formula; case; method; remark; Arrhenius activation energy of the reaction from the adsorbed state (400 °C) [eV]; log10 of the rate constant of the reaction from the adsorbed state in s⁻¹ (400 °C); log10 of the reverse rate constant in s⁻¹ (400 °C); log10 of the reaction probability per collision (400 °C)
amorphous Al2O3 with 7.2 OH per 100 Å² of surface; "reaction O-H* + MoO2Cl2 → O-MoO2Cl* + HCl at a full inhibitor layer of HCOOH (bound by HCOOH + OH* → CHO2* + H2O; 4.5 per nm²), less one molecule per cell,, 1.11 nm² cell, gas at 10 Pa"; transition-state theory on rev-vdW-DF2//r2SCAN+rVV10; "not checked against measurements; an unconfirmed saddle; one patch of a glass that a learned potential made; the slab has a lower form; with estimated vibrations"; 1.20; 4.3; 9.7; -8.6